Formula; Symmetry; Case; Functional; Result
rhombohedral NaAcTe2; No. 166; neutral actinium self-interstitial (Ac_i), 28-atom cell; SCAN+rVV10; calculated energy gap between occupied and unoccupied states 0.000 eV
trigonal Mo2S2SeTe; No. 156; neutral selenium antisite on the molybdenum site (SeMo) (next to 3 S and 3 Te), 24-atom cell; r2SCAN+rVV10; calculated energy gap between occupied and unoccupied states 0.000 eV
rhombohedral Ba2LuBiO6; No. 148; -; vdW-DF-cx; calculated energy gap between occupied and unoccupied states 1.684 eV
monoclinic potassium niobium oxide (KNbO3); No. 6; rhodium substitutional on niobium (RhNb), 1 in 6; HSE06; "calculated energy gap between occupied and unoccupied states 1.572 eV; cell spin magnetic moment 2 μ_B; largest atomic spin magnetic moment 1.020 μ_B"
tetragonal BeCdHg6Se8; No. 111; neutral interstitial hydrogen atom (H_i), 32-atom cell; TM; calculated energy gap between occupied and unoccupied states 0.000 eV
15R-SiC; R3m; Mo substituting for Si (site 5 of 5), 20% Mo; WC; calculated energy gap between occupied and unoccupied states 0.000 eV
trigonal In3AsSb2; No. 156; neutral antimony vacancy defect (VSb) (site 4 of 4), 36-atom cell; HSE06; calculated energy gap between occupied and unoccupied states 0.000 eV
MgScInS4; Imma; As substituting for S (next to 1 In, 2 Mg and 1 Sc), 1 in 16; LDA; calculated energy gap between occupied and unoccupied states 0.000 eV
orthorhombic CaSn3Se4; No. 65; -; rSCAN; calculated energy gap between occupied and unoccupied states 0.000 eV
Ga2AlAs2Sb; P3m1; -; r2SCAN; calculated energy gap between occupied and unoccupied states 0.000 eV
monoclinic NaCu2H2Se2O10; No. 12; neutral hydrogen vacancy defect (VH), 34-atom cell; revPBE0; "calculated energy gap between occupied and unoccupied states 1.272 eV; cell spin magnetic moment 1 μ_B; largest atomic spin magnetic moment 0.584 μ_B"
orthorhombic Ga6P2As3Sb; No. 25; neutral phosphorus self-interstitial (P_i), 24-atom cell; HSE06; calculated energy gap between occupied and unoccupied states 0.000 eV
SnGeSi14; F-43m; -; PBEsol; calculated energy gap between occupied and unoccupied states 0.122 eV
cubic lithia (Li2O); No. 225; phosphorus substitutional on lithium (PLi), 1 in 32; LDA+U; calculated energy gap between occupied and unoccupied states 1.465 eV
triclinic W2Mo2STe7; No. 1; antimony substitutional on tellurium (SbTe) (site 6 of 7), 1 in 14; LDA; calculated energy gap between occupied and unoccupied states 0.000 eV
Mg2SiO4; Fd-3m; Bi substituting for Mg, 25% Bi; DD-r2SCANH; "calculated energy gap between occupied and unoccupied states 2.846 eV; cell spin magnetic moment 1 μ_B; largest atomic spin magnetic moment 0.365 μ_B"
Cs2MgCrH6; P-3m1; -; CAM-B3LYP; "calculated energy gap between occupied and unoccupied states 5.495 eV; largest atomic spin magnetic moment 1.937 μ_B"
Pb2Sn2SeTe3; R3m; Sb substituting for Te (next to 6 Sn), 8.33% Sb; optB88-vdW; calculated energy gap between occupied and unoccupied states 0.000 eV
In3Ga5TeSe7; P3m1; -; HSE06+D3(BJ); calculated energy gap between occupied and unoccupied states 0.474 eV
trigonal CsCrVCl6; No. 149; -; HSE06; "calculated energy gap between occupied and unoccupied states 1.891 eV; largest atomic spin magnetic moment 2.945 μ_B"
orthorhombic Ga3AlAs2Sb2; No. 38; germanium substitutional on arsenic (GeAs) (next to 2 Al and 2 Ga), 25% Ge; LDA; calculated energy gap between occupied and unoccupied states 0.000 eV
hexagonal Ta2NbVN4; No. 187; -; WC; calculated energy gap between occupied and unoccupied states 0.000 eV
monoclinic WMo3S4Te4; No. 8; neutral sulfur vacancy defect (VS) (site 2 of 4), 24-atom cell; r2SCAN+rVV10; calculated energy gap between occupied and unoccupied states 0.000 eV
MgLaNO; Pmc21; neutral N vacancy, 32-atom cell; BLYP; calculated energy gap between occupied and unoccupied states 0.226 eV
orthorhombic ZrPdSi; No. 62; tantalum substitutional on zirconium (TaZr), 1 in 8; LDA; calculated energy gap between occupied and unoccupied states 0.000 eV
layered hexagonal MgMoN2; -; scandium substitutional on magnesium (ScMg), 12.5% Sc; DD-PBE0; calculated energy gap between occupied and unoccupied states 0.000 eV
cubic Cd4Al6O12Te; No. 217; neutral cadmium self-interstitial (Cd_i), 46-atom cell; DD-r2SCANH; calculated energy gap between occupied and unoccupied states 2.926 eV
orthorhombic Zr2N2O; No. 71; vanadium substitutional on zirconium, under +3% of biaxial strain in the (100) plane (on the ordered crystal's own axes), 25% V; GW (G0W0 from r2SCAN); calculated energy gap between occupied and unoccupied states 1.397 eV
monoclinic In3Al2NP4; No. 8; neutral indium vacancy defect (VIn) (next to 4 P), 30-atom cell; BLYP+D3; calculated energy gap between occupied and unoccupied states 0.074 eV
hexagonal LuCuO2; No. 194; titanium substitutional on lutetium (TiLu), 1 in 8; HSE06; "calculated energy gap between occupied and unoccupied states 2.779 eV; cell spin magnetic moment 1 μ_B; largest atomic spin magnetic moment 0.884 μ_B"
trigonal InAl4BAs6; No. 156; -; SOGGA; calculated energy gap between occupied and unoccupied states 0.000 eV
zinc-blende gallium(III) arsenide; No. 216; antimony substitutional on gallium (SbGa), 12.5% Sb; LDA; calculated energy gap between occupied and unoccupied states 0.000 eV